Computed values

Formula, Symmetry, Case, Theory, Remark, Result
Bi2Se3O10, C2/c, "arsenic-for-selenium substitution (As(Se)) (3-fold site), site fraction 1/6", r2SCAN, -, M_tot per cell 1 μB; maximum local spin moment 0.169 μB
In2BaO4, I4_1/amd, "phosphorus-for-oxygen substitution (P(O)), site fraction 1/16", LAK, -, M_tot per cell 1 μB; maximum local spin moment 0.330 μB
Al4SrBaO8, Imm2, "hydrogen-for-oxygen substitution (H(O)) (site 2 of 3), 6.25% H doping", r2SCAN, -, M_tot per cell 1 μB; maximum local spin moment 0.065 μB
LiScPb2O6, R3, "In substituting for Pb (site 1 of 2), 12.5% In", HSE06, -, M_tot per cell 1 μB; maximum local spin moment 0.156 μB
V2Si2O7, Fd-3m, "fluorine-for-oxygen substitution (F(O)) (next to 4 V), site fraction 1/28", SOGGA11, -, M_tot per cell 17 μB; maximum local spin moment 2.037 μB
GaCd2AgS4, Pmn2_1, "bismuth-for-sulfur substitution (Bi(S)) (site 3 of 3), site fraction 1/16", N12, -, M_tot per cell 0.997 μB
LaBiAl2O6, Imm2, "P substituting for O (site 2 of 3), 16.7% P", HSE06, doubtful, M_tot per cell 0.250 μB; maximum local spin moment 0.073 μB
In5NAs4, Imm2, "iron-for-indium substitution (Fe(In)) (next to 2 N), site fraction 1/15", HSE06, -, M_tot per cell 4.97 μB; maximum local spin moment 3.793 μB